Simulation summary

## α-quartz SiO2 (P3221), Mg on Si's site next to interstitial K, in its lowest form at each charge
HSE06 results
remark: depends on the cell's size; not checked against measurements
relaxation volume of the defect with charge 0: 47.1 Å³

## initially bare W(110) after adding 14.2 F per nm², one impact of a neutral 25 eV Ar atom, incident along the normal, aimed at a point 0.1 Å from the middle of the widest gap between the top atoms, on a line that passes 1.92 Å from F 1.6 Å above the top and 1.74 Å from F 1.2 Å above the top, slab at 0 K, depths below the host's highest atom, negative above it
r²SCAN molecular dynamics results
remark: one trajectory, not a mean
kinetic energy of the target slab 1.2 fs into the simulation: 0.00 eV
kinetic energy of the target slab 7.1 fs into the simulation: 0.00 eV
kinetic energy of the target slab 13 fs into the simulation: 0.02 eV
kinetic energy of the target slab 19 fs into the simulation: 0.32 eV
kinetic energy of the target slab 26.8 fs into the simulation: 2.60 eV
kinetic energy of the target slab 32.8 fs into the simulation: 5.23 eV

## In-Ga-Zn oxide (amorphous, 2:1:3 metal atomic ratio), O atom (bonded to 1 In, 1 Ga and 1 Zn; 3.95 Å from the defect) at interstitial H (charge -1; as a hydroxyl; nearest metals Zn at 2.5 Å, Ga at 2.7 Å, Zn at 2.7 Å, In at 2.9 Å and In at 2.9 Å)
r2SCAN results
remark: such values missed their lab check; a learned potential made the glass; it may ionize in a larger cell; metals trap two of the electrons, and in HSE06 such forms are almost never as stable as charge +1; includes a lasting rearrangement of the glass
nuclear quadrupole coupling constant C_Q of ¹⁷O: 4.12 MHz
EFG asymmetry parameter η: 0.23

## TiBr* to Ti* + Br* step over Al-terminated Al3Ti(110) pre-covered by Al(CH3) at 5.7 per nm², lateral cell area: 1.4 nm²
harmonic transition-state theory on r²SCAN+rVV10//rev-vdW-DF2 results
remark: the same calculation in rev-vdW-DF2 missed its lab check on clean surfaces' barriers; the layer rearranges into a lower form than its reference; the layer has a lower arrangement that the search missed; the barrier may be too high, as the path starts above the reactants' lowest state; the saddle has no imaginary mode on a rigid slab; counts from the reactant's rearranged layer; the top may be too high, as its layer is in a higher form than the reactant's; the search may have missed a lower arrangement of the layer
base-10 logarithm of the forward reaction rate constant in s⁻¹ at 200 °C: -4.0
base-10 logarithm of the forward reaction rate constant in s⁻¹ at 300 °C: -1.2
base-10 logarithm of the forward reaction rate constant in s⁻¹ at 400 °C: 0.9

## 4H-SiC, Ir substitutional on Si (IrSi), 4H polytype, charge 0, spin 1/2, on the hexagonal site of Si, about Cs symmetry, nucleus: Si with 4 C at 1.88 to 1.90 Å, 3.1 Å from the atom with the most spin, mean of 2 alike
PBEsol on HSE06 geometries results
remark: the isotropic part lacks core polarization
Fermi-contact hyperfine coupling a for silicon-29: -11.9 MHz
²⁹Si dipolar hyperfine coupling T (A∥ = a_iso + 2T): -0.79 MHz

## HfS2 monolayer on a polar CuBiP2S6 monolayer, cells: √3×√3 on 1×1, rotation: 30°, strained to fit: polar layer, its dipole: toward HfS2, its contact side: with Cu
optB86b-vdW results
remark: not checked against measurements
valence-band offset ΔEv (HfS2 minus polar layer): -0.442 eV
HfS2 VBM with respect to the vacuum level below the polar layer: -6.761 eV
energy of the HfS2 conduction band bottom minus the vacuum energy under the polar layer: -5.580 eV

## clean (0001) surface of β-Si3N4, C atom (bonded to 3 H and C; 2.3 Å above the adsorbate-free surface's top heavy atom) of intact adsorbed SiH2(NHtBu)2, adsorbed at a surface density of 0.67 × 10¹⁴ per cm²
PBEsol ΔSCF on r²SCAN+rVV10 geometries results
remark: not checked against measurements; the surface is metastable, as it has a lower form; partly dissociated, with a bond stretched by over 18%; at best metastable, as a reacted form is lower
core-level C 1s binding-energy shift (relative to C bonded to 3 H and C in gaseous SiH2(NHtBu)2): -0.52 eV

## polar Pca2_1 Hf0.5Zr0.5O2(001) slab between the (110) faces of two molybdenum electrodes shorted together, 8 cation planes thick, ordered alloy, bcc Mo strained to fit the film, single domain, polarization counted from cubic fluorite, with Si in place of all the outermost cations at its top interface, polarized away from the top interface
RPBE on r²SCAN+rVV10 geometries results
remark: the same calculation in HSE06 missed its lab check
n-type Schottky barrier with polarisation pointing away from the interface: 1.49 eV

## isolated Bi adatom at the A step of stepped Pd(111) (square microfacet)
transition-state theory on RPBE with PBEsol's prefactor results
remark: the same calculation in r2SCAN+rVV10 missed its lab check on barriers; the slab's magnetism may be an artefact
terrace site-to-site jump frequency per path at 25 °C: 5e+10 s⁻¹

## amorphous InGaZnO4 quenched at 270 K/ps, In atom (neighbours O at 2.12, 2.14, 2.16, 2.19, 2.27 and 2.34 Å; nearest metal Zn at 2.89 Å; 4.63 Å from the defect) at an O vacancy with one H 3.0 Å away (charge 0; as H on metal; the missing O was bonded to 1 In, 1 Ga and 1 Zn; the metals nearest to the vacant site are Zn at 1.7 Å, In at 2.1 Å, Ga at 2.5 Å, Zn at 3.2 Å and Zn at 3.5 Å)
r2SCAN results
remark: not checked against measurements; a learned potential made the glass; this method's Ga and In couplings were 30 to 70% too small in two measured radicals; the isotropic part lacks core polarization; this form is never the stable one in HSE06
isotropic part of the ¹¹⁵In hyperfine tensor: 56.6 MHz
principal hyperfine parameter Aii of ¹¹⁵In (smallest in magnitude): 56.0 MHz
¹¹⁵In A-tensor principal value (middle by absolute value): 56.3 MHz
strongest principal hyperfine coupling to the indium-115 nucleus: 57.5 MHz

## the aqueous oxidation of the Ge-H bond of GeH2(SiH3)-H (a cluster model of SiGe) by peracetic acid with HF, 3 further explicit waters, etchant at 1 mol/L, its parts already together, one-step oxidation
PBE0-D3(BJ)/SMD//B3LYP-D4 results
remark: this method missed its lab check
Gibbs free energy of the reactant complex relative to the separated reactants at 25 °C: 24.5 kJ/mol
Gibbs free energy of the transition state (Ge–O and H–O formation, Ge–H and O–O cleavage) relative to the separated reactants at 25 °C: 100.0 kJ/mol
free energy of the product complex with respect to the isolated reactants at 25 °C: -339.6 kJ/mol

## cubic Y2O3, Zr substitutional on Y paired with a F substitutional on O (ZrY–FO), charge -2, on the Y site with 6 O at 2.25 to 2.33 Å, atom: Zr with 5 O at 2.09 to 2.86 Å, part of the defect
HSE06 ΔSCF on r²SCAN geometries results
remark: such values missed their lab check, which had only other elements; the ground state's spin is unsure
Zr 3d core-level binding energy shift relative to substitutional Zr on the Y site in charge state +1: -3.17 eV

## In-Ga-Zn oxide (amorphous, 4:1:1 metal atomic ratio), In atom (with a share of the trapped electrons; neighbours O at 2.12, 2.20, 2.28 and 2.36 Å; nearest metal In at 3.16 Å; 1.87 Å from the defect) at an O vacancy holding one H (charge -1; as H on metal; the missing O was bonded to 4 In; nearest metals In at 1.9 Å, In at 1.9 Å, In at 2.2 Å, In at 2.7 Å and In at 3.9 Å)
LAK ΔSCF on r²SCAN geometries results
remark: not checked against measurements; a learned potential made the glass; it may ionize in a larger cell; metals trap two of the electrons, and in HSE06 such forms are almost never as stable as charge +1; without the cell's charged background, about 0.2 eV higher per unit of positive charge
In 3d core-level shift (CLS) from the mean In binding energy in the pristine film: -0.56 eV

## GaN (space group P63mc) doped with 2.7×10²¹ cm⁻³ Ca (6.25% of the Ga sublattice), regularly spaced neutral dopants, constrained to the pristine r2SCAN cell, no SO coupling
HSE06 on r²SCAN geometries results
remark: not checked against measurements
net magnetic moment per dopant: 1 μ_B
spin magnetic moment at the Ca site: 0.06 μ_B
magnetic moment on the atoms neighboring Ca: 0.72 μ_B

## H transfer to the surface (SiH4* → SiH3* + H*) on the Si-terminated (112) slab of tetragonal MoSi2 with a preadsorbed I layer of 6.5 atoms nm⁻², lateral cell area: 1.24 nm²
RPBE//rev-vdW-DF2 results
remark: not checked against measurements; the surface itself rearranges; the layer rearranges into a lower form than its reference; the layer has a lower arrangement that the search missed
reaction energy E_rxn, non-interacting separate adsorbates: 0.71 eV

## initially clean monoclinic WO3(001) with 0.9 O per nm² each replaced by 2 Cl, A = 1.08 nm² per surface cell
HSE06//r²SCAN+rVV10 results
E_vac(modified) − E_vac(unmodified), each relative to the potential deep in the slab: 0.30 eV